## low-density amorphous InGaZnO$_4$ (5.53 g/cm³), Ga atom (bonded to 4 O at 1.84 to 1.92 Å), defect-free, quenched sample 7
LAK on r²SCAN geometries results
remark: such values missed their lab check; a learned potential made the glass; the sign means little, as η is near 1
nuclear quadrupole coupling constant C_Q of ⁷¹Ga: 12.1 MHz

## loss of one H atom from adsorbed CH$_3$CH$_2$C to the surface, forming CH$_3$CHC* and H*, on Al-terminated CuAl$_2$(001) (θ phase)
RPBE//rev-vdW-DF2 results
remark: not checked against measurements
reaction energy with each species adsorbed separately: 0.71 eV